First-principles data

With ωB97M-V//r²SCAN+rVV10, we obtain for the reaction Zr(tfac)4* → Zr vacancy + Zr(tfac)4(g) (tfac = trifluoroacetylacetonate) at a top Zr atom (originally bonded to 6 F; already out on the surface, 6.4 Å from its lattice site) on fluorinated monoclinic ZrO2(-111) surface at a F coverage of 18.0 nm⁻² (in a rebuilt form of the surface, 1.33 nm² cell) (remark: not checked against measurements; a state may be metastable; crowded by its periodic images; includes a rearrangement of the surface; the surface has many rebuilt forms, and lower ones may exist; the surface is metastable, as it has a lower form) a desorption energy of the etch product of 3.47 eV.